DFT results

| crystal | method | shortest d(Ta–Nb) [Å] |
|---|---|---|
| Ta in place of one Nb atom 0.7 Å below the Si-terminated NbSi2(10-12) surface | rev-vdW-DF2 | 3.20 |